Simulation summary

## ferroelectric orthorhombic HfO₂, F_O-Ti_Hf pair, charge -1, spin 1, on the O site with 3 Hf at a mean 2.10 Å, about C1 symmetry, nucleus: Hf with 7 O at 2.06 to 2.23 Å, 3.32 Å from the atom with the most spin
PBEsol on HSE06 geometries results
remark: hardly checked against measurements for such a metal; the electron may be partly the host's own; the isotropic part lacks core polarization
¹⁷⁷Hf Fermi contact hyperfine interaction: 4.17 MHz
dipolar ¹⁷⁷Hf hyperfine coupling constant T (A∥ = a_iso + 2T): -0.34 MHz

## HfZrO4 [Pc], W on Hf's site next to interstitial O, polar orthorhombic phase, Hf and Zr in alternate (001) planes, charge -1, spin 1/2, about C1 symmetry, nucleus: Hf with 7 O at 2.02 to 2.35 Å, 3.66 Å from the atom with the most spin
r²SCAN on HSE06 geometries results
remark: hardly checked against measurements for such a metal; the isotropic part lacks core polarization
¹⁷⁷Hf Fermi contact hyperfine interaction: 8.79 MHz
dipolar ¹⁷⁷Hf hyperfine coupling constant T (A∥ = a_iso + 2T): 0.47 MHz

## HfSiO4 [I41/amd], Al on Si's site next to Al on Si's site, charge -1, spin 1/2, about Cs symmetry, nucleus: Hf with 8 O at 2.09 to 2.33 Å, 2.33 Å from the atom with the most spin
HSE06 hybrid DFT results
remark: this charge is never the stable one; the isotropic part lacks core polarization
¹⁷⁷Hf Fermi contact hyperfine interaction: -10.6 MHz
dipolar ¹⁷⁷Hf hyperfine coupling constant T (A∥ = a_iso + 2T): -0.51 MHz